the gas-phase dissociation ZrCl3(dmp) → ZrCl3 + dmp (dmp: 3-dimethylaminopropyl) was studied in B2GP-PLYP-D3(BJ)//ωB97X-D3(BJ) (remark: not checked against measurements), where its bond dissociation energy at 0 K equals 3.90 eV. Within PBEsol on rescaled r2SCAN geometries, a free-standing 0.57 nm diameter [111] nanowire of tantalum (Ta) [Im-3m, No. 229] (4 atoms per repeat) (remark: this method missed its lab check on elements' work functions; partly reconstructed from the ideal cut) is found to have a work function of 3.94 eV. Within r²SCAN, half-Heusler MgAuSn (remark: not checked against measurements) is found to have a squared Drude plasma energy of 46.1 eV². Within LAK on r2SCAN geometries, an O atom (bonded to 1 In and 3 Zn; 3.07 Å from the defect) at an O vacancy holding one H (charge +1; as H on metal; the missing O was bonded to 1 In, 1 Ga and 2 Zn; nearest metals Zn at 2.1 Å, Ga at 2.1 Å, In at 2.1 Å, Zn at 2.3 Å and Zn at 3.3 Å) in amorphous InGaZnO4 (a-InGaZnO4) (remark: such values missed their lab check; a learned potential made the glass) is found to have a quadrupole coupling C_Q of ¹⁷O of 2.81 MHz. Within r2SCAN+rVV10, the reaction [C5H7O2]* + MoOF4 → F* + [C5H7O2]MoOF3 at a full inhibitor layer of acetylacetone (enol) (bound by Hacac + NH2* → C5H7O2* + NH3; 3.4 per nm²) on a-Si3N4 with an areal density of 4.3 per nm² for NH2 and 4.3 per nm² for NH (1.16 nm² cell) (remark: one patch of a glass that a learned potential made; the slab has a lower form) is found to have a reacting Mo-O distance at the transition state of 2.21 Å, a reacting F-Si distance at the transition state of 2.36 Å, a reacting Mo-F distance at the transition state of 1.97 Å and a reacting O-Si distance at the transition state of 1.97 Å. A Zn atom (bonded to 4 O; 2.33 Å from the defect) at interstitial H (charge -1; as a hydroxyl; nearest metals Zn at 2.3 Å, In at 2.6 Å, In at 2.7 Å, In at 3.0 Å and In at 3.0 Å) in amorphous multicomponent oxide with In, Ga and Zn cations in a mole ratio of 2:1:1 was studied in r²SCAN (remark: not checked against measurements; a learned potential made the glass; it may ionize in a larger cell; metals trap two of the electrons, and in HSE06 such forms are almost never as stable as charge +1; without the cell's charged background, about 0.2 eV higher per unit of positive charge; with the core hole its sign may differ), where its initial-state Zn 1s binding-energy shift (relative to its element's mean in the defect-free film) equals 0.08 eV and its initial-state Zn 1s binding-energy shift (relative to the same atom without the defect) equals 0.32 eV. an intermediate of the gas-phase reaction Hf(CH3O)3Cp + Si(NH2)4 → Hf(CH3O)3(NH2) + Si(NH2)3(cyclo[CHCHCHCHCH]) (singlet, with both the old and the new bonds; second reactant: a molecular model of an amino group; surface modeled: silicon nitride) was studied in r2SCAN-D4//ωB97X-D3(BJ) (remark: not checked against measurements), where its enthalpy at 298 K relative to the separated reactants equals 61.9 kJ/mol. Within r²SCAN, C at an interstitial position in the asymmetric Σ33 interface between (-2 -13 5)- and (-3 -3 2)-faced bcc Mo grains, 33.6° misorientation (site ranked 64 of 76 from the most stable by a learned potential, 0.72 solute atoms per nm²) is found to have a shortest C-Mo distance of 1.98 Å, a Bader charge of the C solute of -1.52 e and a Voronoi volume of the C solute of 9.5 Å³. Within r2SCAN ΔSCF on r2SCAN+rVV10 geometries, a Zr atom (bonded to 4 Cl, and to 3 O of the surface) of intact adsorbed ZrCl4 on clean α-Al2O3(0001) (coverage 0.73 per nm²) (remark: not checked against measurements; less sure for a transition metal in a compound) is found to have an initial-state part of the Zr 3d5/2 shift (relative to Zr bonded to 4 Cl in gaseous ZrCl4) of -0.20 eV. Within PBE0-D3(BJ)//ωB97X-D3(BJ), the dissociative attachment process e + MnI(CO)2 → I + Mn(CO)2⁻ in the gas phase (remark: not checked against measurements; a ground state's spin is unsure) is found to have a thermochemical threshold energy at 0 K of 2.24 eV. Within HISS, an O vacancy near the interface of orthorhombic Hf0.5Zr0.5O2(100) on amorphous SiO2 (1.8 Å into the amorphous SiO2 from interface 1, total charge 0, reaction: Si-Si + a free H atom → Si• + H-Si, or a bridge of H) (remark: one path at one site in one model; an end point may not be fully relaxed; may include a change elsewhere in the stack; not checked against measurements) is found to have a forward barrier of 0.06 eV. Within LDA, Al/Ta co-substituted Pca2₁ HfO2 (Al on 6.25% of cation sites, Ta on 6.25% of cation sites) (stress-free, one quasi-random Hf28Al2Ta2O64 cell, single domain, axis 1 the long one and 3 along the polarization as counted from fluorite) (remark: not checked against measurements) is found to have a piezoelectric constant e33 of -1.58 C/m², a piezoelectric constant e31 of -1.84 C/m², a piezoelectric constant e32 of -1.53 C/m², a piezoelectric constant e15 of -0.29 C/m² and a piezoelectric constant e24 of 0.74 C/m². Within HSE, Ge_Al in rhombohedral perovskite lanthanum aluminate (in its lowest form at each charge) (remark: rough, as the host's stress is far from linear; not checked against measurements) is found to have a relaxation volume (charge +1, Fermi level at the valence band top) of 1.6 Å³, a relaxation volume (charge +1, Fermi level at the conduction band bottom) of 0.2 Å³, a slope of the formation energy with tensile biaxial strain in the (001) plane (charge +1, Fermi level at the valence band top) of -35 meV/% and a slope of the formation energy with tensile strain under uniaxial stress along [100] (charge +1, Fermi level at the valence band top) of -8 meV/%. Within ωB97X-D3(BJ), gaseous AlH(SMe)⁺ (singlet, cation of: hydrido(methanethiolato)aluminium) is found to have a zero-point energy of 1.254 eV, a lowest harmonic wavenumber of 54 cm-1 and a highest harmonic wavenumber of 3218 cm-1. Within r2SCAN+rVV10, the reaction O(surface) + 2 HCl(g) → 2 Cl(surface) + H2O(g) on m-HfO2(-111), clean before modification, with 0.8 O nm⁻² converted to 2 Cl each (1.31 nm² cell) (remark: not checked against measurements) is found to have a mean reaction energy (from zero up to this coverage) of -2.42 eV. Lithium hopping between interstitial positions in ditantalum nitride (Ta2N) [P-31m, No. 162] was studied in optB86b-vdW on r2SCAN geometries (remark: not checked against measurements), where its migration barrier (within the (001) plane) equals 1.59 eV, its migration barrier (in all three dimensions) equals 1.75 eV and its solution energy at the highest saddle (against bulk Li) equals 5.58 eV. Within r2SCAN+rVV10, Rh_6 cluster on the clean TiN(100) surface (unreacted with the surface) (remark: this method missed its lab check; a larger cell may hold a lower, longer shape) is found to have an energy of the heaped or upright form less the flat-lying form of -0.55 eV. Within r2SCAN+rVV10//rev-vdW-DF2, the reaction cyclo[CH(SiH2)CHCHCHCH]* → cyclo[CH(SiH)CHCHCHCH]* + H* on Si-terminated NiSi2(111) (remark: not checked against measurements) is found to have a reaction energy (each species adsorbed separately) of 0.00 eV. Within HSE, vacant O site near the boundary between non-crystalline Al2O3 and non-crystalline InGa3Zn2O8 (0.4 Å into the amorphous Al2O3 from interface 2) (remark: one site in one model; a metastable level; a nearby site is lower; a lower state of another sort isn't counted; this method missed its lab check) is found to have a transition level above valence band of amorphous InGa3Zn2O8 (+1/0) of 2.74 eV. Within CCSD(T)//ωB97X-D3(BJ), the gas-phase EI fragmentation OsO3F + e⁻ → [OsO2F]⁺ + O + 2e⁻ (remark: not checked against measurements; some of this molecule's thresholds have a large triples correction) is found to have a thermochemical threshold energy at 0 K of 13.88 eV. a polycrystalline MnP-type NiSi interconnect line with a 1 nm nonconducting liner (trench twice as deep as wide, 295 K, diffuse walls, grains as long as the conductor is wide) was studied in r2SCAN + a Boltzmann-Landauer line model (remark: not checked against measurements; some of the line model's inputs missed their lab checks; the comparison may favor copper; the grain boundaries' resistance may not be converged; the grain boundaries' resistance may depend on the cell), where its ratio of its resistance to that of a Cu line with a 1 nm liner (10 nm wide trench) equals 4.89, its ratio of its resistance to that of a Cu line with a 1 nm liner (20 nm wide trench) equals 4.92 and its ratio of its resistance to that of a Cu line with a 1 nm liner (50 nm wide trench) equals 5.12. Within r2SCAN with HSE06 band edges, Be_Si in zinc blende Ge0.5Si0.5 [F-43m, No. 216] (remark: a further charge may be stable) is found to have a highest stable charge of 0.00 e and a lowest stable charge of -2 e. Within scalar-relativistic ωB97M-V, a neutral Sc atom interacting with a neutral Nb atom in vacuum (lowest electronic state found, relative to the separate atoms) (remark: not checked against measurements) is found to have an interaction energy (2 Å apart) of -0.936 eV. An In atom (bonded to 5 O; 3.50 Å from the defect) at interstitial H (charge -1; as a hydroxyl; nearest metals Zn at 2.4 Å, Zn at 2.5 Å, In at 2.7 Å, Zn at 2.8 Å and Zn at 3.3 Å) in amorphous multicomponent oxide with In, Ga and Zn cations in a mole ratio of 1:1:2 was studied in r²SCAN (remark: such values missed their lab check, which had only other elements; a learned potential made the glass; metals trap two of the electrons, and in HSE06 such forms are almost never as stable as charge +1; includes a lasting rearrangement of the glass), where its quadrupole coupling C_Q of ¹¹⁵In equals 268 MHz and its field-gradient asymmetry η equals 0.20. Within HSE, a Si dangling bond back-bonded to three Si atoms near the Al2O3/Si(001) interface (0.9 Å into the Si from interface 1, the upper (001) face of Si against Al2O3) (remark: one site in one model; this method failed its lab check) is found to have a transition level above valence band of Si (+1/0) of 0.05 eV and a transition level above valence band of Si (0/-1) of 0.59 eV. the dipolar dissociation (DD) of an isolated ZnCl(NiPr2) molecule by electron impact to give ZnCl⁻ and isomerized NiPr2⁺ was studied in r2SCAN-D4//ωB97X-D3(BJ) (remark: not checked against measurements), where its thermochemical threshold energy at 0 K equals 6.06 eV. Within GGA-PBEsol, the Σ3 (111)[1-10] symmetric tilt grain boundary in bcc W (pulled along its normal at 0 K with the lateral lattice held, 30-site bicrystal 4.5 Å across at its narrowest with boundaries 14 Å apart, 450 eV cutoff, strain counted from the clean bicrystal's length, tension positive) is found to have a normal stress (at 0% strain) of 0.5 GPa, a normal stress (at 3% strain) of 11.7 GPa, a normal stress (at 6% strain) of 21.3 GPa, a normal stress (at 9% strain) of 29.3 GPa, a normal stress (at 12% strain) of 35.2 GPa and a normal stress (at 15% strain) of 39.6 GPa. Within PBEsol ΔSCF on r2SCAN+rVV10 geometries, a Cl atom (bonded to Hf; accepting an H bond from O; one of 4 alike) of intact adsorbed HfCl4 on hydroxylated MgO(111) surface with 13.1 bridging OH groups per nm² (coverage 1.09 per nm²) (remark: not checked against measurements) is found to have a core-level Cl 2p3/2 binding-energy shift (relative to Cl bonded to Hf in gaseous HfCl4) of -5.36 eV. the gas-phase dissociative electron attachment e⁻ + B(CF3)3 → B(CF3)2 + CF3⁻ was studied in PBE0-D3(BJ)//ωB97X-D3(BJ) (remark: not checked against measurements), where its thermochemical threshold energy at 0 K equals 2.61 eV. The etch step Cl2(g) → Cl (held as an anion, near the surface but with no covalent bond to it) + Cl (on a further Si and a further Si), with the surface's Si-Si parted (the first reaction of Cl2 near the Ge-Si back bond of (*Si)2(*SiCl)GeCl; Ge in place of the reacting Si atom) on Si(100) 2×1 with both atoms of every dimer bearing one Cl (1.18 nm² cell) was studied in r2SCAN+rVV10, where its Cl-Cl distance at the transition state (a bond that the reaction breaks) equals 2.17 Å and its lower bound on the transition state's imaginary frequency equals 128 cm-1. The reaction HfCp2Cl2 → C10H9Cl2Hf* + H* (by C-H scission; HfCp2Cl2 = dichlorobis(cyclopentadienyl)hafnium) at a full inhibitor layer of aniline (bound by aniline → C6H6N* + ½ H2; 1.9 per nm²) on bare Ru(0001) (1.57 nm² cell) was studied in r2SCAN+rVV10, where its Bader charge of the reacting Ru atom at the transition state equals 0.07 e, its Bader charge of the reacting C atom at the transition state equals -0.23 e and its Bader charge of the reacting H atom at the transition state equals 0.00 e. the gas-phase MoCl5···Zn(C2H5)2 adduct formed prior to ligand exchange to Mo(C2H5)Cl4 and Zn(C2H5)Cl (doublet) was studied in PW6B95-D3(BJ)//ωB97X-D3(BJ) (remark: not checked against measurements), where its enthalpy at 298 K relative to the separated reactants equals -26.3 kJ/mol.